DFT results

Ti6WIr5 in Cmmm, (010) surface, 6.4 Å film by DFT-r2SCAN => surface energy 2.2 J/m²